Computed values

* AuSb4Te7 (0001) surface (space group P-3m1, #164): the study of adsorption in HSE06+D4 (starting from r2SCAN+D4's structures) (remark: on one of two sides that nearly tie) HSE06-D4 adsorption energy of CO -0.09 eV
* Rb2TcBr4Cl2 (101) surface (space group I4/mmm, #139): the study of adsorption in HSE06+D4 (starting from r2SCAN+rVV10's structures) HSE06-D4 adsorption energy of CO -0.20 eV